Simulation summary

BaZrPd2Sb2 (P-3m1) by r2SCAN+SOC → N(E) within ~0.2 eV of EF 0.438 states/eV per atom
Sc2Ag2C (R-3m), (10-11) surface, 11.2 Å film by optB86b-vdW → N(E) within ~0.2 eV of EF 0.609 states/eV per atom
NiTe (R3m), (11-20) surface, 5.2 Å film by PBEsol+DMFT → calculated band gap 0.0 eV
tetragonal AlCoGe (P4/nmm, #129), Si at the Ge position, substituted fraction x = 1/8 by DFT (r2SCAN) → N(E) within ~0.4 eV of EF 0.359 states/eV per atom, degree of spin polarisation around EF 19.70 %, net spin magnetisation per cell 4.458 Bohr magnetons, highest spin moment of any atom 0.670 Bohr magnetons
tetragonal MgMoZr₂ (P4/mmm, #123) by HSE12s → calculated band gap 0.0 eV
Sc4PdZnGa2, (11-20) film, about 9 Å thick ({110} on the underlying cubic axes) by hybrid DFT (HSE06) (remark: doubtful: this k-mesh is coarse for a metal) → E_vac − EF 3.7 eV
rhombohedral O₄PuSr (112̄0) (R3̄m, #166), d_slab = 3.9 Å by DFT (PBEsol) → mean NN distance 2.062 Å, z_max − z_min of the slab's atomic positions 2.456 Å, separation of the closest pair of atoms 1.914 Å
FePtNi2 (I4/mmm) by DFT (PBEsol) → N(E) within ~0.2 eV of EF 1.045 states/eV per atom, average electron speed at the Fermi level 2.395 10⁵ m/s, degree of spin polarisation around EF -62.28 %, shear modulus (VRH average) 95.68 GPa, isotropic Young's modulus in the Voigt–Reuss–Hill (VRH) scheme 252.3 GPa, elastic stiffness constant C11 309.0 GPa
Hg3SSeTe (Imm2), As substituting for S, 1 in 5 by hybrid DFT (HSE06) → calculated E_LUMO − E_HOMO 0.000 eV
tetragonal C₄Mo₃Ta₃ (110) (P4mm, #99), d_slab = 4.4 Å by DFT (PBEsol) → E_surf 2.0 J/m²
monoclinic Rb₂S₄SnTh (P2/m, #10), Sr at the Rb position (site 2 of 2), substituted fraction x = 1/8 by DFT (PBEsol) (remark: doubtful) → net spin magnetisation per cell 0.333 Bohr magnetons, highest spin moment of any atom 0.037 Bohr magnetons
orthorhombic B₃CRu₂ (Fmm2, #42) by MACE-MPA-0 (machine-learned potential) → atomic volume 9 A^3/atom
hexagonal C₂InNb₄Ni (P6̄m2, #187), Co at the Ni position, substituted fraction x = 1/4 by DFT (PBEsol) → energy of substitution 0.2 eV
hexagonal Ge₆MgNi₆ (101̄1) (P6/mmm, #191), d_slab = 11.4 Å by vdW-DF3-opt1 (remark: doubtful: it includes the strain energy of another functional's geometry) → E_surf 1.3 J/m²
orthorhombic Co₂ScZn (Cmcm, #63) by vdW-DF-cx → N(E) within ~0.4 eV of EF 1.102 states/eV per atom, highest spin moment of any atom 0.004 Bohr magnetons
HfRuCo4 (F-43m) by PBEsol+DMFT → maximum dynamically screened moment of a d shell in the paramagnetic state 0.593 Bohr magnetons, maximum short-time (τ = 0) d-shell moment 1.565 Bohr magnetons, effective mass enhancement 1.788
orthorhombic Ba₂O₄Si, Na at the Ba position (20-fold site), substituted fraction x = 1/8 by DFT (r2SCAN) → calculated maximum bandgap in the neighbourhood of the Fermi energy 5.047 eV, calculated E_LUMO − E_HOMO 0.000 eV
tetragonal As₂Sr₄Te (I4₁/amd, #141), neutral As vacancy, periodic cell with 28 atoms by DFT (PBEsol) (remark: doubtful) → net spin magnetisation per cell 0.137 Bohr magnetons, highest spin moment of any atom 0.003 Bohr magnetons
hexagonal ordered GaTe₀.₅Se₀.₅ (P6₃mc, #186), two-dimensional structure, layer count 3 by DFT (r2SCAN) (remark: doubtful) → EA 4.7 eV
CsYSnCl6 (P312), (11-20) surface, 14.3 Å film by DFT (PBEsol) → mean NN distance 2.669 Å, z_max − z_min of the slab's atomic positions 13.71 Å, separation of the closest pair of atoms 2.472 Å
hexagonal AlTi₂ (101̄0) (P6̄2m, #189), d_slab = 13.0 Å by DFT (PBEsol) → N(E) within ~0.2 eV of EF 0.817 states/eV per atom
monoclinic Nb₃Ni₅Sb₅ (C2, #5), neutral Ni on the Nb site (site 2 of 2), periodic cell with 26 atoms by DFT (r2SCAN) → mean radial displacement of the defect's first coordination shell (positive outward) -0.020 Å, maximum atomic displacement in the host lattice 0.059 Å
TaW3Se7Te (P3m1) by r2SCAN+D3(BJ) (remark: doubtful: the cells may be in different spin or electronic states, so their differences needn't come from the stated change) → N(E) within ~0.4 eV of EF 0.244 states/eV per atom
trigonal Ca₃Ga₃PtSn₂ (P31m, #157), neutral Sn vacancy, pure-element reservoirs, 27-atom supercell by PET-OMat-S (machine-learned potential) → formation energy E_f 1.0 eV
monoclinic CoC₄N₂H₈O₄ (C2/m, #12), two-dimensional structure, layer count 2 by rVV10 → ionization potential (IP) 4.8 eV
trigonal CSi (P3m1, #156), Br at the C position (site 5 of 5), substituted fraction x = 1/20 by r2SCAN-L → energy of substitution 6.2 eV
monoclinic Si₃W₅ (C2/c, #15) by DFT (r2SCAN) → N(E) within ~0.4 eV of EF 0.558 states/eV per atom
hexagonal Pb₃Th₅ (P6₃/mcm, #193) by DFT (PBEsol) → N(E) within ~0.4 eV of EF 0.960 states/eV per atom
V3Ni (Pm-3n) by r2SCAN+rVV10 → N(E) within ~0.4 eV of EF 1.259 states/eV per atom
LaMoN2 (P4/mmm) by LAK → N(E) within ~0.4 eV of EF 0.327 states/eV per atom
Ni4Zn3Ge (I4/mmm), (100) surface, 9.6 Å film by HISS → E_vac − EF 4.7 eV
IrPTe (Pbca), (001) surface, 6.1 Å film by hybrid DFT (HSE06) → calculated minimum direct band gap 1.602 eV